{"formula": "chromium aluminium carbide (Cr₂AlC)", "sg": "No. 160", "case": "(11-20) face, 5.6 Å film", "xc": "DFT (PBEsol)", "work function [eV]": 4.20}
{"formula": "Ba2Sr2Zn", "case": "(001) film, about 13 Å thick (on the ordered crystal's own axes), with Ca for the outermost Sr", "xc": "PBEsol+U+SOC", "work function [eV]": 2.74}
{"formula": "tantalum monoarsenide (TaAs)", "sg": "No. 194", "case": "(11-20) face, 10.0 Å film", "xc": "SOGGA", "work function [eV]": 4.38}
{"formula": "HfAgZn", "case": "slab cut parallel to the (11-20) plane, about 9 Å thick, with Mg for the outermost Ag", "xc": "HISS", "work function [eV]": 4.41}
{"formula": "Pt3Zn2", "case": "(0001) film, about 11 Å thick ({111} on the underlying cubic axes), with Ir for the outermost Pt", "xc": "SCAN+rVV10", "work function [eV]": 5.70}
{"formula": "Pt₂PdB (110) surface", "sg": "No. 63", "case": "9.7 Å film", "xc": "r2SCAN+rVV10", "work function [eV]": 5.40}
{"formula": "Pd₈AuZn₂ (001) surface", "sg": "No. 12", "case": "11.8 Å film", "xc": "mBEEF", "work function [eV]": 4.68}
{"formula": "Ti2In2N", "sg": "R-3m", "case": "(11-20) surface, 10.9 Å film", "xc": "hybrid DFT (HSE06)", "work function [eV]": 3.67}
{"formula": "TaRuFeAl (110) surface", "sg": "No. 216", "case": "4.2 Å film", "xc": "DFT (r2SCAN)", "work function [eV]": 4.54}
{"formula": "Mg₇In₂ (11-20) surface", "sg": "No. 162", "case": "5.5 Å film", "xc": "PBEsol+D3(BJ)", "remark": "doubtful: the cells may differ in a second way, such as a distortion that only some of them made, so their differences needn't come from the stated change", "work function [eV]": 3.84}
{"formula": "MgTiCuIn", "case": "slab cut parallel to the (110) plane, about 11 Å thick", "xc": "DFT (r2SCAN)", "work function [eV]": 4.08}
{"formula": "PdCu2", "sg": "I4/mmm", "case": "(001) surface, 4.5 Å film", "xc": "DFT-LDA", "remark": "doubtful", "work function [eV]": 4.82}